C substituting for Al complexed with Si substituting for Al in α-Al2O3 (charge state 0) was studied in r2SCAN meta-GGA (remark: such values missed their lab check), where its initial-state O 1s core-level binding energy shift relative to the pristine crystal, averaged over 3 atoms at 1.9 Å from the defect center (lower value of 2 inequivalent site types at that distance) equals -0.45 eV, its O 1s BE(defective) − BE(pristine), initial state only, 3-atom mean for the higher-valued of 2 kinds of site at 1.9 Å from the defect centre equals 1.24 eV, its O 1s ΔBE (initial state, defective minus perfect crystal, 3-atom average at 3.5 Å from the defect center) equals 0.11 eV, its O 1s ΔBE (initial state, defective minus perfect crystal, 3-atom average at 3.9 Å from the defect center) equals -0.09 eV and its O 1s ΔBE (initial state, defective minus perfect crystal, 2-atom average at 5.7 Å from the defect center) equals -0.33 eV.

Within r2SCAN meta-GGA, S substituting for O complexed with Y substituting for Hf in monoclinic HfO2 (O site (3 × Hf, 2.04–2.14 Å), q = +1) (remark: such values missed their lab check) is found to have an initial-state O 1s core-level binding-energy shift relative to the perfect crystal (single atom 3.3 Å from the defect center, lower value of the 2 inequivalent sites at that distance) of 0.16 eV, an initial-state O 1s core-level binding energy shift relative to the pristine crystal for an atom 3.3 Å from the defect center (higher value of 2 inequivalent site types at that distance) of 0.46 eV, an O 1s EB(defective) − EB(pristine) in the initial-state picture for an atom 3.4 Å from the defect centre of 0.12 eV, an O 1s ΔBE (initial state, defective minus perfect crystal, 2-atom average at 3.7 Å from the defect center) of 0.10 eV, an O 1s EB(defective) − EB(pristine) in the initial-state picture for an atom 4.6 Å from the defect centre of 0.31 eV and an O 1s EB(defective) − EB(pristine) in the initial-state picture for an atom 4.7 Å from the defect centre of 0.53 eV.